Calculated properties

[MS2] Ge₃O₈Ru (Immm, no. 71): total magnetic moment per atom = 0.17 Bohr magnetons per atom